DFT results

- La₂SbO (space group P4/nmm): r2SCAN width of the energy window where the principal components of Re ε differ in sign 0.42 eV, chroma 7, L* value 62.2, CIELAB a* -5, CIE b* -6, minimum principal-axis plasma energy ħω_p,min 1.27 eV